First-principles data

compound; symmetry; case; theory; remark; result
Ba1 Ru1 Y3; -; slab cut parallel to the (001) plane, ≈13-Å-thick layer, indices in the ordered crystal's lattice basis; DFT-HSE06; -; calculated energy gap 0.00 eV
tetragonal Hf1 S8 Sn2 Zr1; I-4m2; neutral hafnium interstitial (Hf(i)), 24 atoms per supercell; DFT-HSE06; -; max. displacement of host atoms 0.968 Å
hexagonal B4 Ca1 V1; P6/mmm; neutral calcium vacancy defect (Va(Ca)), 24-atom host supercell, chemical potentials taken from the elemental phases; SOGGA; -; defect formation enthalpy ΔH_f 1.66 eV
tetragonal Ir3 Ti5; P4/mmm; ruthenium replacing iridium (Ru(Ir)) (site 2 of 2), 1 of 12 replaced; DFT (LDA); -; DOS within ~0.4 eV of E_F 0.717 states/eV per atom
monoclinic Bi1 F5 Sr1; C2/c; -; DFT-r2SCAN; -; electron band mass 1.36 m₀
BaGe2; Pnma; K substituting for Ba (9-fold site), 1 in 16; r2SCAN+D3(BJ); -; substitution energy E_sub 1.99 eV
In3Al2N2P3; Imm2; (010) surface, 5.8 Å film; DFT-PBEsol; -; surface energy γ 1.05 J m-2
rhombohedral Cd1 Pb2 Se4 Sn1(11-20) surface; R3m; t_film = 6.3 Å; DFT-PBEsol; -; EA 4.44 eV
Ba2HfO4; I4/mmm; (001) surface, 6.7 Å film; PBE0@PBE; -; ionization potential (IP) 5.25 eV
Al2Si2O7; P21/c; (010) surface, 14.0 Å film; DFT-HSE06; -; EA 2.95 eV
Hf2NbAg; P4/mmm; (110) surface, 7.1 Å film; SevenNet-l3i5 (machine-learned potential); -; surface energy γ 1.24 J m-2
rhombohedral As1 Ga1 In3 Sb3(11-20) surface; R3m; t_film = 4.5 Å; DFT-r2SCAN; -; surface energy γ 0.38 J m-2
cubic O12 Sr1 W4; Im-3m; neutral tungsten interstitial (W(i)), 34-atom host supercell, chemical potentials taken from the elemental phases; optB88-vdW; doubtful: it includes the strain energy of another functional's geometry; defect formation enthalpy ΔH_f 4.93 eV
monoclinic Mn1 Pt1 S4; P2/m; -; SCAN+rVV10; -; electron band mass 0.42 m₀
hexagonal Au2 Cu3 In1; P-62m; -; optPBE-vdW; doubtful: it includes the strain energy of another functional's geometry; ΔH_f 0.02 eV atom⁻¹
orthorhombic O2 Pb1; Pnma; yttrium replacing lead (Y(Pb)), 1 of 8 replaced; r2SCAN+SOC; -; DOS within ~0.4 eV of E_F 0.809 states/eV per atom